1. t-HfO2:Mg (P42/nmc) with 3.12% Mg on the cation sublattice and 1.56% charge-compensating V_O on the O sublattice, film constrained in plane to the (111) net of the polar phase, biaxially strained by -3%, own lowest-energy orientation, alloy modeled by one Hf31MgO63 SQS: PBEsol (remark: not checked against measurements; the tetragonal cell is distorted, and is tetragonal only on average) direction-averaged optical permittivity 4.90
2. ZrO2 (polar orthorhombic, No. 29) doped with Lu and Nb on 3.12% and 3.12% of the cation sites respectively, fully relaxed, single Zr30LuNbO64 SQS: HSE06 (remark: not checked against measurements) direction-averaged optical permittivity 4.70